| Compound | Space group | Case | Method | Remark | Result |
|---|---|---|---|---|---|
| baddeleyite-type tantalum oxide nitride | - | oxygen self-interstitial | r2SCAN with HSE06 band edges | - | number of unpaired electrons in the +4 charge state 0.00; number of unpaired electrons in the +3 charge state 1; number of unpaired electrons in the +2 charge state 0.00; number of unpaired electrons in the +1 charge state 1; number of unpaired electrons in the 0 charge state 0.00; number of unpaired electrons in the -2 charge state 0.00 |
| AgHg2AlTe4 | I-42m | Al vacancy | r2SCAN+rVV10 with HSE06 band edges | - | number of unpaired electrons in the +1 charge state 0.00; number of unpaired electrons in the 0 charge state 1; number of unpaired electrons in the -1 charge state 0.00; number of unpaired electrons in the -2 charge state 1; number of unpaired electrons in the -3 charge state 0.00 |
| Sr2BN2F | Pnma | B on N's site, site 4c at 0.32 0.25 0.73 | r2SCAN with HSE06 band edges | - | number of unpaired electrons in the +2 charge state 0.00; number of unpaired electrons in the +1 charge state 1; number of unpaired electrons in the 0 charge state 2; number of unpaired electrons in the -1 charge state 1; number of unpaired electrons in the -2 charge state 0.00 |
| CdBeS$_{2}$ | Pna2$_{1}$ | substitutional lithium impurity at the beryllium site | r2SCAN with HSE06 band edges | - | number of unpaired electrons in the +1 charge state 0.00; number of unpaired electrons in the 0 charge state 1; number of unpaired electrons in the -1 charge state 0.00 |
| periclase (magnesium monoxide) | - | magnesium vacancy | r2SCAN with HSE06 band edges | further charges may be stable | number of unpaired electrons in the -1 charge state 1; number of unpaired electrons in the -2 charge state 0.00 |
| BiBO$_{3}$ (bismuth orthoborate) | P2$_{1}$/c | boron self-interstitial | r2SCAN with HSE06 band edges | - | number of unpaired electrons in the +3 charge state 0.00; number of unpaired electrons in the +2 charge state 1; number of unpaired electrons in the +1 charge state 0.00; number of unpaired electrons in the 0 charge state 1; number of unpaired electrons in the -1 charge state 0.00 |
| In$_{2}$SnO$_{5}$ | Cmcm | substitutional magnesium impurity at the indium site | r2SCAN with HSE06 band edges | - | number of unpaired electrons in the +2 charge state 1; number of unpaired electrons in the +1 charge state 0.00; number of unpaired electrons in the 0 charge state 1; number of unpaired electrons in the -1 charge state 0.00 |
| CsBF$_{4}$ (cesium fluoborate) | Pnma | substitutional oxygen impurity at the fluorine site, 4c (0.12, 0.25, 0.56) | r2SCAN with HSE06 band edges | - | number of unpaired electrons in the +2 charge state 1; number of unpaired electrons in the 0 charge state 1; number of unpaired electrons in the -1 charge state 0.00 |
| CaAl2O4 | P21/m | Li on Ca's site | r2SCAN with HSE06 band edges | further charges may be stable | number of unpaired electrons in the 0 charge state 1; number of unpaired electrons in the -1 charge state 0.00 |
| tetragonal strontium magnesium molybdenum oxide | - | molybdenum vacancy | r2SCAN with HSE06 band edges | further charges may be stable | number of unpaired electrons in the +4 charge state 0.00; number of unpaired electrons in the +3 charge state 1; number of unpaired electrons in the +2 charge state 0.00; number of unpaired electrons in the -2 charge state 0.00; number of unpaired electrons in the -6 charge state 0.00 |
| zircon-type lanthanum orthovanadate | - | interstitial hydrogen atom | r2SCAN with HSE06 band edges | - | number of unpaired electrons in the +1 charge state 0.00; number of unpaired electrons in the 0 charge state 1 |
| Li$_{4}$InAsO$_{6}$ | C2 | oxygen vacancy, 4c (0.22, 0.15, 0.28) | r2SCAN with HSE06 band edges | further charges may be stable | number of unpaired electrons in the +2 charge state 0.00; number of unpaired electrons in the 0 charge state 0.00; number of unpaired electrons in the -1 charge state 1; number of unpaired electrons in the -2 charge state 0.00 |
| LiTaO3 | Pnma | Ni on Li's site | r2SCAN with HSE06 band edges | further charges may be stable | number of unpaired electrons in the +3 charge state 0.00; number of unpaired electrons in the +2 charge state 1; number of unpaired electrons in the +1 charge state 2; number of unpaired electrons in the 0 charge state 1 |
| Mg2CdS3 | Fdd2 | Ni on Mg's site, site 8a at 0 0 0 | r2SCAN with HSE06 band edges | further charges may be stable | number of unpaired electrons in the +1 charge state 3; number of unpaired electrons in the 0 charge state 2; number of unpaired electrons in the -1 charge state 1 |
| Rb2SrThS4 | P2/m | Nb on Th's site | r2SCAN+rVV10 with HSE06 band edges | further charges may be stable | number of unpaired electrons in the +1 charge state 0.00; number of unpaired electrons in the 0 charge state 1; number of unpaired electrons in the -1 charge state 2 |
| TeSe$_{5}$ | C2 | substitutional nitrogen impurity at the selenium site, 4c (0.11, 0.61, 0.34) | r2SCAN+rVV10 with HSE06 band edges | - | number of unpaired electrons in the 0 charge state 1; number of unpaired electrons in the -1 charge state 0.00 |